{"formula": "SiH(NMe2)3 adsorbed on hydroxylated monoclinic HfO2(-111), with 2.3 terminal OH and 2.3 bridging OH per nm²", "case": "associative (non-dissociative) adsorption at 0.76 nm⁻²", "xc": "r²SCAN+rVV10", "deformation energy of the substrate [eV]": 0.36, "molecular deformation energy on adsorption [eV]": 0.78, "interaction energy of the deformed adsorbate and surface [eV]": -2.50, "E_ads,nl (nonlocal dispersion part of the adsorption energy) [eV]": -0.80}
{"formula": "InGaZnO4 (amorphous, quench rate = 270 K/ps)", "case": "In atom (bonded to 5 O; 2.72 Å from the defect) at interstitial H (charge -1; as H on metal; nearest metals Zn at 1.6 Å, Zn at 1.8 Å, In at 2.7 Å, Zn at 3.2 Å and Zn at 3.6 Å)", "xc": "LAK on r²SCAN geometries", "remark": "such values missed their lab check, which had only other elements; a learned potential made the glass; the structure isn't a minimum in HSE06; usually not the lowest form at this charge", "¹¹⁵In C_Q [MHz]": 182}
{"formula": "process HF + Si(OH)(OSiH3)3 → SiF(OSiH3)3 + H2O in the aqueous phase", "case": "1 M undissociated species in pure water, implicit solvent only", "xc": "LC-ωPBE-D3(BJ)/SMD//B3LYP-D4", "remark": "checked against only a few measurements; the continuum hydrates HF too weakly", "ΔG of reaction (25 °C) [kJ mol⁻¹]": -30.3}
{"formula": "a-InGaZnO (In:Ga:Zn = 5:1:6)", "case": "O atom (bonded to 3 In and 1 Ga; to 2 In and 1 Ga without the defect; 3.46 Å from the defect) at interstitial H (charge +1; as a hydroxyl; nearest metals Zn at 2.5 Å, In at 2.5 Å, Ga at 2.6 Å, Zn at 2.7 Å and Zn at 3.0 Å)", "xc": "DFT (r2SCAN)", "remark": "not checked against measurements; a learned potential made the glass; includes a lasting rearrangement of the glass; without the cell's charged background, about 0.2 eV higher per unit of positive charge; with the core hole its sign may differ", "initial-state O 1s core-level binding energy shift relative to the O average in the defect-free film [eV]": 0.18, "O 1s binding energy shift in the initial-state approximation, relative to the same atom without the defect [eV]": 0.35}
{"formula": "the aqueous cleavage of the Si-H bond of SiH(SiH3)2-H (a cluster model of silicon) by water (helped by HF)", "case": "3 further explicit waters, etchant at 1 mol/L, associative path", "xc": "B3LYP-D4/C-PCM", "remark": "this method missed its lab check", "Gibbs energy change at 25 °C on going from the structure at the foot of the ωB97M-V barrier to the one at its top [kJ mol⁻¹]": 143.3}
{"formula": "vacant O site in amorphous In–Zn oxide (In:Zn = 1:5)", "xc": "HISS", "remark": "a learned potential made the glass; not checked against measurements; only 5 of 24 sites gave a value; in r2SCAN it would probably ionise first at most sites; a larger cell would probably lower r2SCAN's barrier at most sites", "standard deviation over sites of the lowest single-hop vacancy migration barrier, charge 0 [eV]": 0.70}
{"formula": "rutile TiO2 with 2 Al for Ti and 1 O vacancy in 16 formula units", "case": "lowest arrangement found, (001) film at -1% biaxial strain, space group Fmm2, the ideal rutile cell's axes a ≤ b, single domain at 0 K and fixed strain", "xc": "DFT (LDA)", "remark": "the same calculation in r2SCAN+rVV10 missed its lab check; the rutile cell can't hold a distortion that may lower it; functionals disagree on whether it's polar; the cell is polar, so this may be a frozen ferroelectric's response; undoped rutile TiO2 comes out much too soft", "lowest eigenvalue of ε(0)": 57.5, "middle eigenvalue of ε_static": 82.1, "largest eigenvalue of the static dielectric tensor": 307}
{"formula": "H_i point defect near the interface of a-ZrO2 on a-SiO2", "case": "on the a-ZrO2 side, 4.6 Å from interface 1, bonds: 1 O at charge +1, 3 Zr at charge -1", "xc": "TASK", "remark": "one site in one model; a metastable level in HSE06; the H stays a proton, with its electrons on the stack's own atoms; its depth differs with its charge; the same calculation in HSE06 missed its lab check", "(0/-1) charge transition level above the a-ZrO2 VBM [eV]": 1.98}
{"formula": "F solute at the Σ9(221)[1-10] STGB in fcc Rh", "case": "one impurity atom per 0.87 nm²", "xc": "DFT (r2SCAN)", "remark": "only its sign was checked against measurements; the host has moments that may be an artifact", "Rice-Wang change in work of separation per solute atom, solute left in its as-cleaved position (negative if embrittling) [eV]": -1.92, "work of separation with solute minus that without, per area (solute not moved to another surface site after cleavage) [J/m^2]": -0.35}
{"formula": "Ti_Si in CoSi2(110) (Co/Si-terminated, site depth 1.9 Å)", "xc": "rev-vdW-DF2", "remark": "this method missed its lab check on pure metals", "substitution energy E_sub (Ti on the Si site, elemental solid reference states) [eV]": -0.39, "segregation energy E_seg with respect to the same type of site at a depth of 3.8 Å (negative if this site is favoured) [eV]": -0.07}
{"formula": "reaction of adsorbed H2O with adsorbed Cl to produce adsorbed HCl and OH on the Mo/N-terminated (001) surface of β-Mo2N", "xc": "rev-vdW-DF2", "remark": "not checked against measurements", "surface reaction energy ΔE, each adsorbate in its own cell [eV]": 1.33}
{"formula": "the reaction C2H6* → 2 CH3* on Ru(0001)", "xc": "r²SCAN+rVV10//rev-vdW-DF2", "remark": "not checked against measurements", "surface reaction energy ΔE, each adsorbate in its own cell [eV]": -0.66}